Calculated properties

Compound; Symmetry; System; Method; Remark; Result; lab value
C6NH6Br3; P21/m; -; r²SCAN+D3(BJ); -; calculated minimum vertical band gap 3.741 eV; -
ZrGeO4 (zirconium germanate); I-4m2; -; rigid-ion Morse (force field); doubtful: it relaxed to a cell whose proportions differ from the given one's by over 8%; bulk modulus B0 217 GPa; ZrGeO4 (I41/a): bulk modulus = 238 GPa
Ta2W3; I4/mmm; -; HSE06; -; bulk modulus B0 277 GPa; -
Rb2MgIBr3; Immm; at 6 GPa; HLE17; -; calculated energy gap 4.5 eV; -